[transition-state theory on r2SCAN+rVV10] amorphous Al2O3 with 7.2×10¹⁴ OH/cm², GaCl3 adsorbed on a full inhibitor layer of (dimethylamino)trimethylsilane (bound by SiMe3(NMe2) + H* → SiC3H9* + C2H7N; 2.7 per nm²), less one molecule per cell,, surface cell area 1.11 nm² (remark: not checked against measurements; one patch of a glass that a learned potential made; the slab has a lower form; with estimated vibrations): common logarithm of k_des in s⁻¹ for the molecularly adsorbed species leaving intact at 150 °C = -7.3, common logarithm of k_des in s⁻¹ for the molecularly adsorbed species leaving intact at 250 °C = -2.4, common logarithm of k_des in s⁻¹ for the molecularly adsorbed species leaving intact at 350 °C = 0.9